Calculated properties

reaction Ru(CH2CHCHCH2)(PhEt)* → Ru(CH2CHCCH2)(PhEt)* + H* on Ru(10-15) precovered with 11.8 H per nm², 1.69 nm² cell, PhEt: ethylbenzene by optB88-vdW//rev-vdW-DF2 (remark: the same calculation in rev-vdW-DF2 missed its lab check on clean surfaces' barriers; an adsorbate's ring lies on the surface, and has nearly left its metal) => Ea from the adsorbed reactant 0.88 eV
low quartz (O2Si), substitutional Mg on the Si site paired with substitutional S on the O site, charge +1, spin 1/2, about C1 symmetry, nucleus: O with 2 Si at 1.61 to 1.64 Å, 3.01 Å from the atom with the most spin by hybrid DFT (HSE06) (remark: this charge is never the stable one) => isotropic hyperfine parameter a for ¹⁷O -14.1 MHz, axial component of the ¹⁷O hyperfine tensor, (A∥ − A_iso)/2 -2.17 MHz, oxygen-17 quadrupole coupling constant (QCC) -5.84 MHz, η_EFG 0.24, spin density integrated over the atom's Voronoi cell 0.015 electrons, s-orbital spin population in the atom's PAW sphere 0.002 electrons